In monovacancy in a free-standing InSe monolayer | r2SCAN+rVV10 with spin–orbit coupling (remark: one charge is never the lowest in HSE06 (negative U); such values missed their lab check) | transition level above valence band (+1/0): 0.47 eV | transition level below conduction band (+1/0): 1.58 eV | transition level relative to the vacuum level (+1/0): -5.77 eV | transition level above valence band (0/-1): 0.65 eV | transition level below conduction band (0/-1): 1.40 eV | transition level relative to the vacuum level (0/-1): -5.59 eV
HfO₂ (hafnium dioxide) (Pca2₁, #29), Mg-C pair (Mg_Hf–C_O), energetically preferred configuration in each charge state | r²SCAN (remark: its two charges lie on unlike sites or axes; not checked against measurements) | transition level above valence band (+4/+2): 1.53 eV | pressure coefficient of the transition level's height above the valence band (+4/+2): -7 meV/GPa | pressure coefficient of the transition level's depth below the conduction band (+4/+2): 19 meV/GPa
substitutional defect Br_Te in an unsupported GaTe sheet one monolayer thick | rev-vdW-DF2 (remark: such values missed their lab check) | transition level above valence band (+1/0): 1.11 eV | transition level below conduction band (+1/0): 0.34 eV | transition level relative to the vacuum level (+1/0): -4.38 eV | transition level above valence band (0/-1): 1.25 eV | transition level below conduction band (0/-1): 0.20 eV | transition level relative to the vacuum level (0/-1): -4.25 eV
bixbyite indium sesquioxide, interstitial Fe (Feᵢ) | r2SCAN with HSE06 band edges (remark: a lower state may be missing; less sure for a partly filled d or f shell; an unsure finite-size correction; the host's gap may be too narrow) | transition level above valence band (+3/+2): 1.51 eV | transition level below conduction band (+3/+2): 1.09 eV
C on S's site in free-standing monolayer WS2 (2H) under 2% biaxial tension | dielectric-dependent range-separated hybrid r2SCAN (remark: such values missed their lab check) | transition level above valence band (0/-1): 1.59 eV | transition level below conduction band (0/-1): 0.83 eV | transition level relative to the vacuum level (0/-1): -4.73 eV
interstitial O in amorphous InGaZnO4 (cooled at 270 K/ps), at a site where it rests at charge 0 as a peroxide ion, with O bonded to Ga at 1.84 Å, Zn at 2.01 Å, and O bonded to In at 2.13 Å | HSE06 (relaxed in HSE06) (remark: a learned potential made the glass; not checked against measurements, and a related check on crystals missed; one site in one model) | transition level above valence band (0/-2): 1.38 eV
ruthenium interstitial in amorphous La₂O₃, averaged over the lowest-energy site in each cell | r²SCAN (remark: not checked against measurements; a learned potential made the glass) | transition level above valence band (+4/+3): 0.78 eV | transition level above valence band (+3/+2): 1.80 eV | transition level above valence band (+2/+1): 2.39 eV | transition level above valence band (+1/0): 2.52 eV
cubic perovskite strontium titanium oxide, P-for-O substitution (P_O) | DD-RSH-CAM (remark: an unsure finite-size correction; this method missed its lab check) | transition level above valence band (+5/+3): 3.21 eV | transition level below conduction band (+5/+3): 1.06 eV
rock-salt magnesia, vacancy-vacancy pair (V_Mg–V_Mg), energetically preferred configuration in each charge state | HSEsol (remark: the pair may not be bound; not checked against measurements) | transition level above valence band (-2/-3): 2.00 eV | pressure coefficient of the transition level's height above the valence band (-2/-3): 23 meV/GPa | pressure coefficient of the transition level's depth below the conduction band (-2/-3): 41 meV/GPa
zircon-type hafnium orthosilicate, interstitial P (Pᵢ) | G₀W₀@r2SCAN + r2SCAN relaxation energies (remark: a lower state may be missing; a charge may not be stable; an unsure finite-size correction; the carriers may be the host's own; the host's gap may be too narrow; not converged with the cell's size; not checked against measurements) | transition level above valence band (-3/-5): 7.69 eV
C on Sb's site in free-standing monolayer antimonene (buckled honeycomb) | r2SCAN+rVV10 with spin–orbit coupling (remark: such values missed their lab check) | transition level above valence band (+1/0): -0.57 eV | transition level below conduction band (+1/0): 1.80 eV | transition level relative to the vacuum level (+1/0): -5.37 eV | transition level above valence band (0/-1): 1.05 eV | transition level below conduction band (0/-1): 0.19 eV | transition level relative to the vacuum level (0/-1): -3.76 eV
alpha-aluminium oxide, Ce-for-Al substitution (Ce_Al) | G₀W₀@r2SCAN + r2SCAN relaxation energies (remark: less sure for a partly filled d or f shell; the host's gap may be too narrow; not converged with the cell's size; not checked against measurements) | transition level above valence band (+1/0): 4.38 eV